Calculated properties

- bare Cu2O(111), surface Cu atom (bonded to O, and to Cl of the adsorbate; 0.6 Å below the adsorbate-free surface's top heavy atom) beside reacted Si2Cl6 (split into Cl4Si2 (on Cu and O) and 2 × Cl (on Cu)), coverage 0.81 per nm²: PBEsol ΔSCF on r2SCAN+rVV10 geometries (remark: its lab check passed, but had no case like this; another termination may be more stable; the surface is metastable, as it has a lower form; other products may be lower; less sure for a transition metal in a compound) Cu 2p3/2 binding energy shift relative to the substrate peak 0.02 eV